Computed values

When rhombohedral BaNiCu2 (R3m, no. 160) is calculated with MS0, the near-Fermi-level density of states (DOS, window half-width ≈ 0.2 eV) is 0.536 states/eV per atom and the Fermi-surface average of vF is 5.052 10⁵ m/s. We ran r2SCAN meta-GGA on an orthorhombic Hf2Zr2NbN5(010) slab (Imm2, no. 44) (9.0 Å slab) and found that its near-Fermi-level density of states (DOS, window half-width ≈ 0.2 eV) is 0.350 states/eV per atom.